First-principles data

Compound, Symmetry, Case, Functional, p-orbital spin population in the atom's PAW sphere [electrons]
wurtzite GaN, P63mc, "pair made of Ge incorporated on the Ga sublattice and a Ga vacancy, charge -1, spin 1/2, about Cs symmetry, nucleus: N with 4 Ga at 1.94 to 1.97 Å, 2.97 Å from the atom with the most spin", HSE06 hybrid DFT, 0.027
ZnGaInO4, P2/m, "pair made of antisite Zn on the Ga sublattice and antisite Zn on the Ga sublattice, Ga and Zn ordered in rows, charge 0, spin 1, about C2h symmetry, nucleus: O with 3 Zn at 2.01 to 2.04 Å, with the most spin, mean of 2 alike", HSE06 hybrid DFT, 0.670